Calculated properties

orthorhombic Mg3HfTi2Pd6 intermetallic (Cmmm) by r²SCAN-L (remark: doubtful: the cell and its end members may not have kept one structure) => mixing energy relative to MgHfPd2 and MgTiPd2 in the P4/mmm structure 0.972 meV/atom